First-principles data

4H-SiC, doped with 10^20.2 cm⁻³ Al, grown at 2200 °C with anion share 1; r2SCAN (remark: in holes, at the solubility limit); log10 doping limit (cm⁻³) 20.65